Simulation summary

clean Cu(111), surface Cu atom (bonded to 9 Cu, and to S of the adsorbate; 0.1 Å above the adsorbate-free surface's top heavy atom; one of 2 alike) beside intact adsorbed Et2S, θ = 1.14 nm⁻² | r²SCAN ΔSCF on r²SCAN+rVV10 geometries (remark: its lab check passed, but had no case like this) | Cu 2p3/2 binding energy (referenced to the Fermi level, calibrated to one measured line): 932.82 eV | ΔE_B(Cu 2p3/2) relative to the substrate line: 0.01 eV | ΔBE_initial(Cu 2p3/2) vs. substrate peak: 0.03 eV | Cu 2p3/2 final-state shift vs. the substrate line: -0.02 eV